[LAK on r²SCAN geometries] amorphous In2O3, O atom (bonded to 3 In; 3.84 Å from the defect) at an O vacancy (charge 0; the missing O was bonded to 4 In; nearest metals In at 1.7 Å, In at 2.0 Å, In at 2.3 Å, In at 2.7 Å and In at 3.4 Å) (remark: such values missed their lab check; a learned potential made the glass): NQCC C_Q for ¹⁷O = 5.01 MHz
[r²SCAN] non-crystalline In–Ga–Zn oxide with [In]:[Ga]:[Zn] = 1:3:2, O atom (bonded to 1 In and 2 Zn; 3.79 Å from the defect) at interstitial H (charge -1; as a hydroxyl; nearest metals Ga at 2.4 Å, Ga at 2.7 Å, Ga at 2.7 Å, Zn at 2.7 Å and Zn at 2.7 Å) (remark: such values missed their lab check; a learned potential made the glass; metals trap two of the electrons, and in HSE06 such forms are almost never as stable as charge +1; includes a lasting rearrangement of the glass): NQCC C_Q for ¹⁷O = 5.57 MHz, quadrupole asymmetry parameter η = 0.47
[HSE06 on r²SCAN geometries] non-crystalline In–Ga–Zn oxide with [In]:[Ga]:[Zn] = 1:4:1, O atom (bonded to 1 Ga and 3 Zn; 2.85 Å from the defect) at interstitial H (charge -1; as a hydroxyl; nearest metals Ga at 2.4 Å, Ga at 2.5 Å, Ga at 2.6 Å, Ga at 3.0 Å and In at 3.1 Å) (remark: such values missed their lab check; a learned potential made the glass; metals trap two of the electrons, and in HSE06 such forms are almost never as stable as charge +1): NQCC C_Q for ¹⁷O = -3.75 MHz
[HSE06 on r²SCAN geometries] amorphous Ga-Zn oxide (Ga:Zn = 2:1), O atom (bonded to 2 Ga and 1 Zn; 3.80 Å from the defect) at an O vacancy with two H 3.4 and 5.8 Å away (charge +2; as one H on metal and a hydroxyl; the missing O was bonded to 2 Ga and 1 Zn; the metals nearest to the vacant site are Ga at 1.7 Å, Ga at 2.0 Å, Zn at 2.2 Å, Ga at 3.3 Å and Zn at 3.4 Å) (remark: such values missed their lab check; a learned potential made the glass; includes a lasting rearrangement of the glass): NQCC C_Q for ¹⁷O = 5.87 MHz
[r²SCAN] In-Ga-O in the amorphous phase (In:Ga at. ratio 1:5), O atom (bonded to 3 Ga; 2.50 Å from the defect) at an O vacancy (charge 0; the missing O was bonded to 4 Ga; nearest metals Ga at 1.9 Å, Ga at 1.9 Å, Ga at 2.4 Å, Ga at 2.8 Å and Ga at 3.1 Å) (remark: such values missed their lab check; a learned potential made the glass; includes a lasting rearrangement of the glass): NQCC C_Q for ¹⁷O = 5.24 MHz, quadrupole asymmetry parameter η = 0.08
[LAK on r²SCAN geometries] amorphous In-Zn oxide (In:Zn = 1:3), O atom (bonded to 1 In and 3 Zn; 3.44 Å from the defect) at interstitial H (charge -1; as a hydroxyl; nearest metals Zn at 2.3 Å, Zn at 2.4 Å, Zn at 2.5 Å, Zn at 2.5 Å and Zn at 2.5 Å) (remark: such values missed their lab check; a learned potential made the glass; it may ionize in a larger cell; metals trap two of the electrons, and in HSE06 such forms are almost never as stable as charge +1): NQCC C_Q for ¹⁷O = -3.62 MHz
[LAK on r²SCAN geometries] amorphous In-Ga-Zn oxide (In:Ga:Zn = 1:1:2), O atom (bonded to 1 Ga and 2 Zn; 3.97 Å from the defect) at interstitial H (charge -1; as a hydroxyl; nearest metals Zn at 2.4 Å, Zn at 2.5 Å, Zn at 2.5 Å, Ga at 2.5 Å and Zn at 2.9 Å) (remark: such values missed their lab check; a learned potential made the glass; it may ionize in a larger cell; metals trap two of the electrons, and in HSE06 such forms are almost never as stable as charge +1; the sign means little, as η is near 1): NQCC C_Q for ¹⁷O = 3.09 MHz
[HSE06 on r²SCAN geometries] In-Zn-O in the amorphous phase (In:Zn at. ratio 1:1), O atom (bonded to 1 In and 3 Zn; 3.88 Å from the defect) at interstitial H (charge -1; as a hydroxyl; nearest metals Zn at 2.6 Å, Zn at 2.6 Å, In at 2.7 Å, In at 2.7 Å and Zn at 3.0 Å) (remark: such values missed their lab check; a learned potential made the glass; it may ionize in a larger cell; metals trap two of the electrons, and in HSE06 such forms are almost never as stable as charge +1; includes a lasting rearrangement of the glass): NQCC C_Q for ¹⁷O = -1.77 MHz
[HSE06 on r²SCAN geometries] non-crystalline In–Ga–Zn oxide with [In]:[Ga]:[Zn] = 3:2:1, O atom (bonded to 1 In, 1 Ga and 2 Zn; 3.51 Å from the defect) at interstitial H (charge -1; as a hydroxyl; nearest metals Zn at 2.4 Å, Zn at 2.6 Å, Ga at 2.7 Å, In at 2.7 Å and In at 3.0 Å) (remark: such values missed their lab check; a learned potential made the glass; metals trap two of the electrons, and in HSE06 such forms are almost never as stable as charge +1; includes a lasting rearrangement of the glass): NQCC C_Q for ¹⁷O = -3.84 MHz
[r²SCAN with semicore states] In-Zn-O in the amorphous phase (In:Zn at. ratio 2:1), O atom (bonded to 4 In at 2.21 to 2.40 Å), melt-quench model no. 6, without defects (remark: such values missed their lab check; a learned potential made the glass): NQCC C_Q for ¹⁷O = 2.36 MHz
[LAK on r²SCAN geometries] Ga-Zn-O in the amorphous phase (Ga:Zn at. ratio 1:5), O atom (bonded to 4 Zn; 2.62 Å from the defect) at interstitial H (charge +1; as a hydroxyl; nearest metals Zn at 2.4 Å, Zn at 2.4 Å, Zn at 2.5 Å, Zn at 2.6 Å and Zn at 2.8 Å) (remark: such values missed their lab check; a learned potential made the glass; includes a lasting rearrangement of the glass): NQCC C_Q for ¹⁷O = 2.10 MHz
[r²SCAN] Ga2O3 in the amorphous phase, O atom (bonded to 3 Ga; 2.90 Å from the defect) at interstitial H (charge -1; as H on metal; nearest metals Ga at 1.6 Å, Ga at 2.0 Å, Ga at 3.1 Å, Ga at 3.6 Å and Ga at 3.6 Å) (remark: such values missed their lab check; a learned potential made the glass; usually not the lowest form at this charge): NQCC C_Q for ¹⁷O = 5.96 MHz, quadrupole asymmetry parameter η = 0.22
[r²SCAN with semicore states] non-crystalline In–Ga–Zn oxide with [In]:[Ga]:[Zn] = 2:1:3, O atom (bonded to 1 In, 1 Ga and 2 Zn at 1.86 to 2.25 Å), melt-quench model no. 6, without defects (remark: such values missed their lab check; a learned potential made the glass): NQCC C_Q for ¹⁷O = -2.55 MHz
[LAK on r²SCAN geometries] non-crystalline In–Ga–Zn oxide with [In]:[Ga]:[Zn] = 5:1:3, O atom (bonded to 2 In, 1 Ga and 1 Zn; 3.16 Å from the defect) at an O vacancy holding two H (charge 0; as two H on metals; the missing O was bonded to 2 In, 1 Ga and 1 Zn; nearest metals Zn at 2.1 Å, Ga at 2.1 Å, In at 2.2 Å, In at 2.3 Å and In at 3.4 Å) (remark: such values missed their lab check; a learned potential made the glass): NQCC C_Q for ¹⁷O = 3.36 MHz
[LAK on r²SCAN geometries] non-crystalline In–Ga–Zn oxide with [In]:[Ga]:[Zn] = 5:1:6, O atom (bonded to 2 In, 1 Ga and 1 Zn; 2.90 Å from the defect) at interstitial H (charge -1; as a hydroxyl; nearest metals Ga at 2.4 Å, In at 2.5 Å, Ga at 2.5 Å, Zn at 2.6 Å and Zn at 2.6 Å) (remark: such values missed their lab check; a learned potential made the glass; it may ionize in a larger cell; metals trap two of the electrons, and in HSE06 such forms are almost never as stable as charge +1; includes a lasting rearrangement of the glass): NQCC C_Q for ¹⁷O = -1.59 MHz
[HSE06 on r²SCAN geometries] non-crystalline In–Ga–Zn oxide with [In]:[Ga]:[Zn] = 10:1:1, O atom (bonded to 1 In and 3 Zn; 3.42 Å from the defect) at interstitial H (charge -1; as a hydroxyl; nearest metals In at 2.3 Å, Zn at 2.4 Å, In at 2.5 Å, In at 2.7 Å and In at 2.9 Å) (remark: such values missed their lab check; a learned potential made the glass; it may ionize in a larger cell; metals trap two of the electrons, and in HSE06 such forms are almost never as stable as charge +1; includes a lasting rearrangement of the glass): NQCC C_Q for ¹⁷O = -2.05 MHz
[r²SCAN] non-crystalline In–Ga–Zn oxide with [In]:[Ga]:[Zn] = 3:1:2, O atom (bonded to 2 In and 1 Ga; 3.34 Å from the defect) at an O vacancy with one H 4.0 Å away (charge -1; as H on metal; the missing O was bonded to 2 In and 2 Zn; the metals nearest to the vacant site are In at 1.3 Å, In at 1.7 Å, In at 2.8 Å, Zn at 3.8 Å and Ga at 3.8 Å) (remark: such values missed their lab check; a learned potential made the glass; metals trap two of the electrons, and in HSE06 such forms are almost never as stable as charge +1): NQCC C_Q for ¹⁷O = 4.93 MHz, quadrupole asymmetry parameter η = 0.57
[LAK on r²SCAN geometries] Ga-Zn-O in the amorphous phase (Ga:Zn at. ratio 1:1), O atom (bonded to 1 Ga and 2 Zn at 1.86 to 1.92 Å), melt-quench model no. 5, without defects (remark: such values missed their lab check; a learned potential made the glass): NQCC C_Q for ¹⁷O = 4.39 MHz
[HSE06 on r²SCAN geometries] non-crystalline In–Ga–Zn oxide with [In]:[Ga]:[Zn] = 1:1:4, O atom (bonded to 3 In and 1 Ga; to 2 In and 1 Ga without the defect; 2.43 Å from the defect) at an O vacancy (charge +2; the missing O was bonded to 1 Ga and 3 Zn; nearest metals Ga at 1.8 Å, Zn at 2.0 Å, Zn at 2.3 Å, Zn at 2.5 Å and Ga at 2.9 Å) (remark: such values missed their lab check; a learned potential made the glass): NQCC C_Q for ¹⁷O = -4.69 MHz
[LAK on r²SCAN geometries] In-Ga-O in the amorphous phase (In:Ga at. ratio 1:1), O atom (bonded to 3 In and 1 Ga; 3.97 Å from the defect) at interstitial H (charge -1; as H on metal; nearest metals In at 1.8 Å, In at 2.1 Å, In at 3.1 Å, Ga at 3.3 Å and Ga at 3.3 Å) (remark: such values missed their lab check; a learned potential made the glass; usually not the lowest form at this charge; includes a lasting rearrangement of the glass): NQCC C_Q for ¹⁷O = 2.42 MHz
[r²SCAN with semicore states] Ga-Zn-O in the amorphous phase (Ga:Zn at. ratio 5:1), O atom (bonded to 2 Ga and 1 Zn at 1.82 to 2.26 Å), melt-quench model no. 5, without defects (remark: such values missed their lab check; a learned potential made the glass; the sign means little, as η is near 1): NQCC C_Q for ¹⁷O = 3.09 MHz
[r²SCAN with semicore states] In-Zn-O in the amorphous phase (In:Zn at. ratio 5:1), O atom (bonded to 2 In and 2 Zn at 1.99 to 2.19 Å), melt-quench model no. 3, without defects (remark: such values missed their lab check; a learned potential made the glass): NQCC C_Q for ¹⁷O = 1.29 MHz
[HSE06 on r²SCAN geometries] Ga-Zn-O in the amorphous phase (Ga:Zn at. ratio 1:2), O atom (bonded to 1 Ga and 2 Zn; 2.62 Å from the defect) at an O vacancy holding two H (charge 0; as two H on metals; the missing O was bonded to 1 Ga and 3 Zn; nearest metals Ga at 1.7 Å, Zn at 2.2 Å, Zn at 2.4 Å, Zn at 2.5 Å and Zn at 3.3 Å) (remark: such values missed their lab check; a learned potential made the glass; includes a lasting rearrangement of the glass): NQCC C_Q for ¹⁷O = 5.16 MHz
[HSE06 on r²SCAN geometries] In-Ga-O in the amorphous phase (In:Ga at. ratio 2:1), O atom (neighbours Ga at 2.02 Å (which has 5 O), Ga at 2.02 Å (5 O), In at 2.11 Å (5 O), In at 2.36 Å (6 O); 3.03 Å from the defect) at an O vacancy (charge 0; the missing O was bonded to 2 In and 2 Ga; nearest metals In at 1.8 Å, Ga at 1.8 Å, In at 2.1 Å, Ga at 2.3 Å and Ga at 3.7 Å) (remark: such values missed their lab check; a learned potential made the glass): NQCC C_Q for ¹⁷O = -2.43 MHz, quadrupole asymmetry parameter η = 0.60
[LAK on r²SCAN geometries] non-crystalline In–Ga–Zn oxide with [In]:[Ga]:[Zn] = 1:3:6, O atom (bonded to 1 In, 1 Ga and 2 Zn; 3.94 Å from the defect) at interstitial H (charge -1; as H on metal; nearest metals Zn at 1.7 Å, Zn at 1.7 Å, Zn at 3.1 Å, Zn at 3.1 Å and Zn at 3.3 Å) (remark: such values missed their lab check; a learned potential made the glass; usually not the lowest form at this charge): NQCC C_Q for ¹⁷O = 2.12 MHz
[HSE06 on r²SCAN geometries] non-crystalline In–Ga–Zn oxide with [In]:[Ga]:[Zn] = 2:3:1, O atom (bonded to 2 In and 1 Zn; 2.64 Å from the defect) at interstitial H (charge -1; as H on metal; nearest metals In at 1.8 Å, In at 2.1 Å, Ga at 2.7 Å, Ga at 2.8 Å and In at 3.2 Å) (remark: such values missed their lab check; a learned potential made the glass; the structure isn't a minimum in HSE06; usually not the lowest form at this charge; includes a lasting rearrangement of the glass): NQCC C_Q for ¹⁷O = 4.86 MHz
[HSE06 on r²SCAN geometries] In-Ga-O in the amorphous phase (In:Ga at. ratio 1:2), O atom (bonded to 2 In and 2 Ga; to 2 In and 1 Ga without the defect; 2.43 Å from the defect) at an O vacancy holding one H (charge +1; as H on metal; the missing O was bonded to 1 In and 3 Ga; nearest metals Ga at 1.9 Å, Ga at 1.9 Å, Ga at 2.4 Å, In at 2.7 Å and Ga at 3.2 Å) (remark: such values missed their lab check; a learned potential made the glass; the sign means little, as η is near 1): NQCC C_Q for ¹⁷O = -2.70 MHz
[LAK on r²SCAN geometries] a-InGaZnO4 (cooling rate 3 K/ps), O atom (bonded to 2 Ga and 1 Zn at 1.85 to 1.96 Å), melt-quench model no. 6, without defects (remark: such values missed their lab check; a learned potential made the glass): NQCC C_Q for ¹⁷O = 4.52 MHz
[r²SCAN] In-Ga-O in the amorphous phase (In:Ga at. ratio 3:1), O atom (bonded to 3 In and 1 Ga; 3.43 Å from the defect) at interstitial H (charge -1; as a hydroxyl; nearest metals Ga at 2.3 Å, In at 2.7 Å, In at 2.8 Å, In at 2.9 Å and In at 3.1 Å) (remark: such values missed their lab check; a learned potential made the glass; metals trap two of the electrons, and in HSE06 such forms are almost never as stable as charge +1; includes a lasting rearrangement of the glass): NQCC C_Q for ¹⁷O = 2.43 MHz, quadrupole asymmetry parameter η = 0.82